[HSE] MgZnO2 [Pmc21], Sc on Zn's site, an ordered alloy (remark: a further charge may be stable; this method missed its lab check): highest stable charge = 1 e, lowest stable charge = 0.00 e
[DD-RSH-CAM] Zn7MgSe8 [F-43m], Sn_Se, site 16e of an ordered alloy, 4 Zn neighbours, ⟨d⟩ = 2.47 Å (remark: a further charge may be stable): highest stable charge = 4 e, lowest stable charge = -2 e
[r2SCAN with HSE06 band edges] rhombohedral NbLiO3 [R3c], Ir_Nb (remark: a further charge may be stable): highest stable charge = 4 e, lowest stable charge = -2 e
[DD-RSH-CAM] ZnMgSe2 [P-4m2], Bi_Mg, alloy with an ordered atomic arrangement (remark: a lower state may be missing; a further charge may be stable): highest stable charge = 1 e, lowest stable charge = -1 e
[r2SCAN with HSE06 band edges] cubic Sc2O3, Co_i (remark: a lower state may be missing; a charge may not be stable; the carriers may be the host's own): highest stable charge = 4 e
[DD-RSH-CAM] Al8SbAs7 [F-43m], Ba on Al's site, an ordered alloy, on the 16e site with 4 As neighbours at a mean 2.48 Å (remark: a charge may not be stable; this method missed its lab check): highest stable charge = 1 e, lowest stable charge = -1 e
[r2SCAN with HSE06 band edges] Al3InP4 [P-43m], C_Al, alloy with an ordered atomic arrangement (remark: this method missed its lab check): highest stable charge = 1 e, lowest stable charge = -1 e
[DD-RSH-CAM] orthorhombic Sb2Se3 [Pnma], Bi_Sb, Wyckoff position 4c, coordinated by 6 Se at an average distance of 2.95 Å (remark: a charge may not be stable; a further charge may be stable): highest stable charge = 2 e, lowest stable charge = 0.00 e
[dielectric-dependent range-separated hybrid r2SCAN] Al-adatom defect on free-standing monolayer GeSe in the puckered phase: highest stable charge = 1 e, lowest stable charge = -1 e
[HSE] AlGa7As8 [F-43m], Ag_i, alloy with an ordered atomic arrangement (remark: a lower state may be missing; this method missed its lab check): highest stable charge = 1 e, lowest stable charge = 0.00 e
[r2SCAN+rVV10 with HSE06 band edges] AlGaSb2 [P-4m2], Bi_Ga, alloy with an ordered atomic arrangement (remark: a charge may not be stable): highest stable charge = 2 e
[r2SCAN with HSE06 band edges] YAG (Al5Y3O12), Cd_Y (remark: a charge may not be stable; a further charge may be stable; this method missed its lab check): highest stable charge = 1 e